Calculated properties

crystal	symmetry	case	theory	remark	result
amorphous HfO2 on amorphous SiO2	-	O atom (bonded to 3 Hf at 1.99 to 2.07 Å; 3.7 Å from the defect's centre; 3.3 Å into the amorphous HfO2 from the other interface) at an O vacancy (charge 0; 5.5 Å into the amorphous HfO2 from the interface) in a stack	r²SCAN ΔSCF on HSE06 geometries	atoms' shifts narrowly missed their lab check; one small model of the interface	O 1s binding energy shift relative to the average inside the defect-free amorphous HfO$_2$ -0.39 eV
non-crystalline In–Ga–Zn oxide with [In]:[Ga]:[Zn] = 3:1:2	-	O atom (bonded to 2 In, 1 Ga and 1 Zn; 3.37 Å from the defect) at interstitial H (charge -1; as a hydroxyl; nearest metals Ga at 2.6 Å, In at 2.7 Å, In at 2.7 Å, Zn at 2.8 Å and Zn at 2.8 Å)	r2SCAN meta-GGA	not checked against measurements; a learned potential made the glass; metals trap two of the electrons, and in HSE06 such forms are almost never as stable as charge +1; includes a lasting rearrangement of the glass; without the cell's charged background, about 0.2 eV higher per unit of positive charge; with the core hole its sign may differ	O 1s binding energy shift in the initial-state approximation, relative to the O mean in the pristine film 0.73 eV; initial-state ΔBE(O 1s) vs. the same atom without the defect -0.27 eV
the reaction Mo(N(CH3)2)4(g) + NH3(g) → MoN(s) + 4 CH3NCH2(g) + 7/2 H2(g)	-	-	r²SCAN+rVV10//rev-vdW-DF2	this method missed its lab check, putting depositions too far uphill	reaction energy (electronic) 3.54 eV; Gibbs free energy of reaction at 200 °C and 1 bar partial pressure of each gas -1.06 eV; Gibbs free energy of reaction at 300 °C and 1 bar partial pressure of each gas -1.82 eV; Gibbs free energy of reaction at 400 °C and 1 bar partial pressure of each gas -2.58 eV
(10-14) MnCl$_2$	-	reaction Mn(NMe2)* + Cl* → Mn vacancy + MnCl(NMe2)(g) at a top Mn atom (originally bonded to 5 Cl), 1.58 nm² slab cell	rev-vdW-DF2//r²SCAN+rVV10	not checked against measurements	etch product desorption energy 2.56 eV
gaseous CI3	-	name: triiodomethyl radical	G0W0@ωB97X-D3(BJ)//ωB97X-D3(BJ)	not checked against measurements	binding energy of occupied level 1, counted from the highest, with levels of like energy grouped 7.8 eV; binding energy of occupied level 2, counted from the highest, with levels of like energy grouped 9.5 eV; binding energy of occupied level 3, counted from the highest, with levels of like energy grouped 9.9 eV; binding energy of occupied level 4, counted from the highest, with levels of like energy grouped 10.3 eV; binding energy of occupied level 5, counted from the highest, with levels of like energy grouped 11.8 eV; binding energy of occupied level 6, counted from the highest, with levels of like energy grouped 12.9 eV
Ge(100)-(2×1), with one F on each dimer atom	-	etch step (*Ge)GeF3 + HCl(g) → *GeH + GeClF3(g) (HCl breaking the last Ge-Ge back bond; once the site has reacted with 2 F2), 1.28 nm² cell	HSE06-D3(BJ)//r²SCAN+rVV10 with a ωB97M-V cluster correction	r2SCAN+rVV10 missed its lab check on barriers; a better way to the gas may need less; other bonds change too	max(E$_{later}$ − E$_{earlier}$) over all pairs of states on the reaction pathway, desorption included 1.94 eV
aqueous-phase [Ni(H$_2$PO$_4$)$_3$(H$_2$O)$_3$]−	-	octahedral, triplet, ligand bound by 3 phosphoryl O, protonated at phosphoryl O ×6; ligand, in any protonation state: phosphate	B3LYP-D4/C-PCM with no outer waters	-	minimum bond length between Ni and the ligand's phosphoryl O 2.049 Å; longest bond length from Ni to the ligand's phosphoryl O 2.104 Å; shortest Ni–OH2 bond length 2.112 Å; longest Ni–OH2 bond length 2.121 Å
Pd$_2$Al$_3$	P-3m1, trigonal	free-standing 2.06 nm thick (0001) film, slab of 20 atomic layers cleaved to leave Al 1.02 Å above the underlying Pd plane on each face	RPBE on rescaled r²SCAN geometries	-	DOS at E$_F$ 0.212 states/(eV atom)
Zn-doped InAlP$_2$ (P-4m2, 3.12% of In sites substituted, 3.4×10²⁰ cm⁻³)	-	ordered alloy supercell, periodic charge-neutral doping, pristine r2SCAN lattice constants, SOC not included	TASK on r²SCAN geometries	not checked against measurements	ratio of doped to pristine band group velocity at the Fermi level, with supercell folding corrected for 0.98; spectral weight retained by the unfolded band at E$_F$ 87 %; Zn-derived fraction of the band at the Fermi level E$_F$ 2.7 %; projected weight of the undoped band on the atom to be replaced, at the Fermi surface 0.5 %
otherwise saturated H/Si(001)-(2×1) surface	-	reaction B(C2H5)2* → BH(C2H5)* + C2H4(g) (β-hydride elimination; the group's β H atom goes to the B atom that bore the alkyl) at the two atoms of one dimer (Si-B(C2H5)2 and Si-H), A$_{cell}$ = 2.36 nm²	r²SCAN+rVV10	-	final length of the H-B bond formed in the reaction 1.20 Å
an N vacancy near the interface of Al2O3 on Al0.25Ga0.75N(0001)	-	6.1 Å into the Al0.25Ga0.75N from interface 2, the N face, (000-1), of Al0.25Ga0.75N against Al2O3, at a site bonded to 1 Al + 3 Ga	HISS	one site in one model; the same calculation in HSE06 missed its lab check	defect transition level (+3/+1) above E$_V$ of Al$_{0.25}$Ga$_{0.75}$N 1.13 eV; defect transition level (+1/0) above E$_V$ of Al$_{0.25}$Ga$_{0.75}$N 3.80 eV; defect transition level (0/-1) above E$_V$ of Al$_{0.25}$Ga$_{0.75}$N 4.01 eV
amorphous oxide of In and Ga in the atomic ratio 1:1	-	108 O atoms, defect-free, melt-quenched sample 8	HSE06 on r²SCAN geometries	such values missed their lab check; a learned potential made the glass	mean absolute ¹⁷O quadrupolar coupling constant C_Q over all sites 4.28 MHz; mean abs(C_Q) of ¹⁷O (70 sites, O–metal CN = 3) 5.02 MHz; mean abs(C_Q) of ¹⁷O (37 sites, O–metal CN = 4) 2.84 MHz